A surface Zn atom (bonded to 3 O; 1.5 Å below the adsorbate-free surface's top heavy atom) beside intact adsorbed MoF6 on hydroxylated wurtzite ZnO(0001) (5.6 bridging OH/nm²) (surface coverage 0.92 nm⁻²) was studied in r2SCAN+rVV10 (remark: the slab has an unscreened polarization field; partly dissociated, with a bond stretched by over 18%; a bond of the surface opens), where its minimum bond distance r_min(Zn–O) equals 1.90 Å and its longest Zn–O bond length equals 1.94 Å.
Within transition-state theory on r2SCAN+rVV10, a single W atom adsorbed at the B step edge (triangular microfacet) of Ir(111) (remark: this method missed its lab check on barriers; the search for paths was incomplete; the adatom is metastable, as it's lower once it enters or rearranges the surface; a saddle lies slightly off the traced path; the prefactor is assumed, and may be tenfold off) is found to have a single-path rate of adatom descent at the step via atomic exchange at 25 °C of 1.6e+06 s⁻¹, a single-path rate of adatom descent at the step via atomic exchange at 100 °C of 3e+07 s⁻¹, a single-path rate of adatom descent at the step via atomic exchange at 250 °C of 8.1e+08 s⁻¹ and a single-path rate of adatom descent at the step via atomic exchange at 400 °C of 5e+09 s⁻¹.
Ga on Mg's site next to Ti on Mg's site in MgO (Fm-3m) (charge -1, spin 1, about C2v symmetry, nucleus: Ti with 6 O at 2.16 to 2.28 Å, part of the defect and with the most spin) was studied in r2SCAN on HSE06 geometries (remark: not checked against measurements), where its CQ(⁴⁷Ti) equals -39.3 MHz.
Within RPBE ΔSCF on r2SCAN+rVV10 geometries, an Al atom (bonded to C and 2 Cl, and to 2 Mo of the surface) of intact adsorbed AlMeCl2 on pristine Mo(110) (surface coverage 0.89 nm⁻²) (remark: not checked against measurements; at best metastable, as a reacted form is lower) is found to have a core-level Al 2p3/2 binding-energy shift (relative to Al bonded to C and 2 Cl in gaseous AlMeCl2, after adding the adsorbate-free surface's work function) of -3.70 eV.
Within ωB97M-V/C-PCM//B3LYP-D4, the oxidation by aqueous H2O2 plus NH3 of the Si-Si back bond of SiH2-Si on an edge of an H-capped Si10 cluster ((100) model) (microsolvated by 3 additional waters, 1 M etchant with its components preassociated, oxidation via a stepwise route) (remark: this method missed its lab check) is found to have a Gibbs free energy of activation ΔG‡ at 25 °C for the greatest climb from the reactants or any previously reached minimum of 89.5 kJ mol⁻¹ and a base-10 logarithm of the per-bond Eyring rate in s⁻¹ at 25 °C and a pre-associated etchant concentration of 1 mol L⁻¹ of -2.9.
A S_O center in m-ZrO2 (charge -1, spin 1/2, on the O site with 3 Zr at a mean 2.09 Å, about C1 symmetry, nucleus: Zr with 6 O at 2.15 to 2.29 Å and 1 S at 2.42 Å, with the most spin) was studied in PBEsol on HSE06 geometries (remark: hardly checked against measurements for such a metal; the orbital term is left out, and may be large; the isotropic part lacks core polarization), where its anisotropic component (A∥ − A_iso)/2 of the ⁹¹Zr hyperfine tensor equals 7.65 MHz.
Al on Si's site next to Mg on Si's site in 4H-SiC (P63mc) (in its lowest form at each charge) was studied in DD-r2SCAN (remark: the spin is unsure; the pair may not be bound; its two charges lie on unlike sites or axes; not checked against measurements), where its charge-state transition level (-/2-) referenced to the VBM equals 1.20 eV, its shift per unit pressure of the (-1/-2) defect level measured from the valence band edge, ET − EV equals 2 meV/GPa and its shift per unit pressure of the (-1/-2) trap depth measured from the conduction band edge, EC − ET equals 1 meV/GPa.
An O atom (neighbours Ga at 1.84 Å (which has 4 O), Zn at 1.87 Å (4 O), In at 2.12 Å (5 O); 3.91 Å from the defect) at an O vacancy holding one H (charge -1; as H on metal; the missing O was bonded to 2 In and 1 Ga; nearest metals In at 1.6 Å, In at 2.1 Å, Ga at 2.4 Å, Zn at 3.6 Å and In at 3.9 Å) in amorphous multicomponent oxide with In, Ga and Zn cations in a mole ratio of 10:1:1 was studied in r²SCAN (remark: not checked against measurements; a learned potential made the glass; it may ionize in a larger cell; metals trap two of the electrons, and in HSE06 such forms are almost never as stable as charge +1; without the cell's charged background, about 0.2 eV higher per unit of positive charge; with the core hole its sign may differ), where its O 1s BE shift (initial state only) vs. mean O BE of the defect-free film equals -0.15 eV and its change in the atom's initial-state O 1s binding energy on introducing the defect equals -0.60 eV.